First-principles data

Within r2SCAN with HSE06 band edges, fluorine-site oxygen in rutile magnesium fluoride (space group P42/mnm) (with the pure elements as reservoirs) (remark: not checked against measurements) is found to have a formation energy with Fermi level in mid gap of 3.95 eV and a most stable charge with Fermi level in mid gap of 0.00 e.
Mo on Pb's site in Pb2ZrTiO6 (space group R3m) (on the 3a site with 9 O neighbours at a mean 2.77 Å, with the pure elements as reservoirs) was studied in HSE06 hybrid DFT (remark: a lower state may be missing; a hybrid suits this metal reservoir poorly; not checked against measurements), where its formation energy with Fermi level in mid gap equals 0.13 eV, its most stable charge with Fermi level in mid gap equals 3 e, its formation energy with Fermi level at valence band top (charge +4) equals -7.47 eV, its formation energy with Fermi level at valence band top (charge +3) equals -5.76 eV, its formation energy with Fermi level at valence band top (charge +1) equals -1.21 eV and its formation energy with Fermi level at valence band top (charge -1) equals 4.69 eV.
Phosphorus in an interstitial position in rhombohedral antimony tritelluride (space group R-3m) (with the pure elements as reservoirs) was studied in r2SCAN+rVV10 with HSE06 band edges (remark: an unsure finite-size correction; a lower state may be missing; not checked against measurements), where its formation energy with Fermi level in mid gap equals 1.75 eV and its most stable charge with Fermi level in mid gap equals -1 e.
Within rev-vdW-DF2 with HSE06 band edges, Ta on Al's site in CuAu-ordered GaAlAs2 (space group P-4m2) (an ordered alloy, with the pure elements as reservoirs) (remark: not checked against measurements) is found to have a formation energy with Fermi level in mid gap of 2.96 eV and a most stable charge with Fermi level in mid gap of 1 e.
Zinc-site tin in zinc(II) selenide (ZnSe) (with the pure elements as reservoirs) was studied in rev-vdW-DF2 with HSE06 band edges (remark: not checked against measurements), where its formation energy with Fermi level in mid gap equals 1.84 eV and its most stable charge with Fermi level in mid gap equals 1 e.
Indium-site boron in ordered In0.125Al0.875N (space group Cm) (an ordered alloy, with the pure elements as reservoirs) was studied in r2SCAN with HSE06 band edges (remark: not checked against measurements), where its formation energy with Fermi level in mid gap equals -1.30 eV and its most stable charge with Fermi level in mid gap equals 0.00 e.
Fluorine in an interstitial position in rutile titania (with the pure elements as reservoirs) was studied in rev-vdW-DF2 with HSE06 band edges (remark: a lower state may be missing; not checked against measurements), where its formation energy with Fermi level in mid gap equals -0.01 eV and its most stable charge with Fermi level in mid gap equals -1 e.
Phosphorus in an interstitial position in rhombohedral LN (space group R3c) (with the pure elements as reservoirs) was studied in rev-vdW-DF2 with HSE06 band edges (remark: a lower state may be missing; an unsure finite-size correction; not checked against measurements), where its formation energy with Fermi level in mid gap equals -2.40 eV and its most stable charge with Fermi level in mid gap equals 5 e.
Within rev-vdW-DF2 with HSE06 band edges, tellurium-site silicon in paratellurite (tellurium dioxide) (with the pure elements as reservoirs) (remark: not checked against measurements) is found to have a formation energy with Fermi level in mid gap of -3.63 eV and a most stable charge with Fermi level in mid gap of 0.00 e.
Sb on Si's site in β-Si3N4 (space group P63/m) (with the pure elements as reservoirs) was studied in rev-vdW-DF2 with HSE06 band edges (remark: not converged with the cell's size; not checked against measurements), where its formation energy with Fermi level in mid gap equals 6.36 eV and its most stable charge with Fermi level in mid gap equals -1 e.
Within r2SCAN with HSE06 band edges, interstitial Cu in B-Ta2O5 (space group C2/c) (with the pure elements as reservoirs) (remark: a lower state may be missing; not checked against measurements) is found to have a formation energy with Fermi level in mid gap of 0.31 eV and a most stable charge with Fermi level in mid gap of 2 e.
Within rev-vdW-DF2 with HSE06 band edges, carbon-site niobium in 4H-silicon carbide (on the 2a site with 4 Si neighbours at a mean 1.89 Å, with the pure elements as reservoirs) (remark: not converged with the cell's size; not checked against measurements) is found to have a formation energy with Fermi level in mid gap of 7.97 eV and a most stable charge with Fermi level in mid gap of 1 e.